First-principles data

1. ε-ZrH2 (space group I4/mmm, #139): phonons alone in r²SCAN, at 300 K mean free path of electrons at 300 K in r2SCAN 13.8 nm
2. CuBi2CsS4 (space group Cmc2_1, #36): r²SCAN+rVV10 (remark: without LO-TO splitting) highest zone-center phonon frequency 306 cm⁻¹
3. YLaCs2S4 (space group R-3m, #166): a fit to the RPA's screening (on r²SCAN's bands) inverse range of the screening 1.23 Å⁻¹
4. Cu3GaTe2I2 (space group P-4m2): r²SCAN+rVV10 volume 26.9 Å³ per atom
5. SrSbI (space group P4/nmm, #129): optB86b-vdW formation energy -1.28 eV per atom
6. Al5GaV2 (space group P4/mmm, #123): DFT-r2SCAN volume 14.4 Å³ per atom
7. Tl2Rb2I5Br3 (space group P4mm, #99): DFT-r2SCAN electronic permittivity 4.44, lowest optical vibration at Γ 0 cm⁻¹, highest vibration at Γ, with the longitudinal shift 175 cm⁻¹
8. Be13Zr (space group Fm-3c, #226): DFT-r2SCAN volume 8.9 Å³ per atom